Formula & Symmetry & System & expt. & Functional & Computed band gap E_g [eV] \\
\hline
HfN & P63/mmc & (10-10) surface, 10.9 Å film & bulk HfN (Fm-3m): band gap = 0 eV (a metal, no gap) & r2SCAN & 0.0 \\
WZ AlAs & - & (10-10) facet, film 3.5 angstroms in thickness & bulk AlAs (F-43m): band gap = 2.16 eV (approximate) & HSE06@PBE & 3.1 \\
Mg2ZnCd5O8 & Pm & - & - & HSE06@PBE & 1.6 \\
ordered Ge0.5Si0.5O2 & C2221 & - & - & PW91 & 4.5 \\
ordered InAs0.5P0.5 & P-4m2 & - & - & HSE06 & 0.7 \\
Ga2O3 & - & (100) film, about 12 Å thick & - & HSE06 & 3.8 \\
KHg2 & - & film with its surfaces parallel to the (110) planes, about 11 Å thick, with zinc in place of the outermost mercury & - & r2SCAN & 0.0 \\
YSc2AlN4 & C2/m & (010) surface, 8.0 Å film & - & PBEsol & 0.9 \\